DFT results

- Ga2AlN2P (Cm): DFT (r2SCAN) (remark: without LO-TO splitting) maximum zone-center phonon frequency (no LO-TO splitting) 665 cm^-1
- CsLiO2Zn (P3m1, No. 156): MACE-MPA-0 (machine-learned potential) (remark: without LO-TO splitting) maximum zone-center phonon frequency (no LO-TO splitting) 500 cm^-1
- Sr2Zn3 (Immm, No. 71): MACE-MPA-0 (machine-learned potential) (remark: without LO-TO splitting) maximum zone-center phonon frequency (no LO-TO splitting) 158 cm^-1
- hcp Ru (P63/mmc), +3% uniaxial strain along [0001]: GFN1-xTB (tight binding) (remark: without LO-TO splitting) maximum zone-center phonon frequency (no LO-TO splitting) 139 cm^-1
- chalcopyrite BCuTe2: PET-OMAD-S (machine-learned potential) (remark: without LO-TO splitting) maximum zone-center phonon frequency (no LO-TO splitting) 541 cm^-1
- AlIr2Mo (P4/mmm, No. 123): MACE-MPA-0 (machine-learned potential) (remark: without LO-TO splitting) maximum zone-center phonon frequency (no LO-TO splitting) 313 cm^-1
- Ga6O12Sr4Te (I-43m, No. 217): DFT (r2SCAN) (remark: without LO-TO splitting) maximum zone-center phonon frequency (no LO-TO splitting) 823 cm^-1
- IrMnSnTi (F-43m, No. 216): hybrid DFT (HSE06) (remark: without LO-TO splitting) maximum zone-center phonon frequency (no LO-TO splitting) 259 cm^-1